Computed values

CoCu intermetallic in P63/mmc; SevenNet-0 (machine-learned potential); bulk modulus: 149 GPa
TiHfGeSi3 (100) in C2, 6.5 Å thick film; MACE-MPA-0 (machine-learned potential); surface energy per unit area: 1.60 J m-2
AgCuAl2 intermetallic in R3m; DFT (PBE); lowest zone-center optical phonon frequency (negative if imaginary): 75.12 1/cm
rock-salt AgCl in Fm-3m, (001) surface, 21.8 Å film; PBE0@PBE; ionization potential (IP): 6.85 eV [experiment: AgCl (Fm-3m): ionisation energy = 6 eV (photoemission threshold)]
ZnSiO3 in R32; MACE-MPA-0 (machine-learned potential); G_Hill: 77.60 GPa; E_Hill: 206.7 GPa; elastic constant C11: 314.6 GPa; elastic constant C12: 191.8 GPa; elastic constant C13: 102.6 GPa; elastic constant C33: 417.7 GPa
rhodium silicide RhSi, film with its surfaces parallel to the (010) planes, with a thickness of about 9 Å; DFT (r2SCAN); mean density of states in a window of roughly ±0.2 eV centred on EF: 0.281 states/eV per atom
InGaAlAs3 in P3m1, (11-20) surface, 8.2 Å film; DFT (r2SCAN); surface energy per unit area: 0.65 J m-2
Al4BAs4Sb in Cm; DFT (PBEsol); formation energy: -0.17 eV/atom